{"formula": "BaCa2MgRh", "sg": "P4/mmm, No. 123", "xc": "DFT (r2SCAN)", "absolute value of the nuclear quadrupole coupling constant of calcium [MHz]": 4.60, "position of the highest-frequency peak in the calcium NQR spectrum [MHz]": 0.986, "principal EFG component V_zz at the Mg site [×10²¹ V/m²]": -2.67, "EFG asymmetry parameter η at the Mg site": 0.00, "absolute value of the nuclear quadrupole coupling constant of magnesium [MHz]": 12.9, "position of the highest-frequency peak in the magnesium NQR spectrum [MHz]": 3.86}
{"formula": "Ba2Au12Al7", "sg": "P-6, No. 174", "xc": "DFT (r2SCAN)", "atomic volume [Å^3/atom]": 19.4}